Computed values

* a free-standing (101) film of 8 cation layers cut from polar orthorhombic (Pca21) Hf0.5Zr0.5O2, polar axis c, Hf and Zr in alternate planes, with 1 × (OH⁻ added on the positive face and H⁺ added on the negative face) per 37 Å² cell: r2SCAN+rVV10 (remark: not checked against measurements) cation layer 7–8 spacing change vs. bulk (layer 1 at the positive polar face) -10.3 %
* a free-standing (101) film of 12 cation layers cut from polar orthorhombic (Pca21) HfO2, polar axis c, with 3 H2O taken up on each face and 1 × (H⁺ taken off on the positive face and H⁺ added on the negative face) per 36 Å² cell: r2SCAN+rVV10 (remark: not checked against measurements) cation layer 7–8 spacing change vs. bulk (layer 1 at the positive polar face) -0.2 %, cation layer 8–9 spacing change vs. bulk (layer 1 at the positive polar face) 0.0 %, cation layer 9–10 spacing change vs. bulk (layer 1 at the positive polar face) -0.3 %, cation layer 10–11 spacing change vs. bulk (layer 1 at the positive polar face) 0.3 %, cation layer 11–12 spacing change vs. bulk (layer 1 at the positive polar face) -2.1 %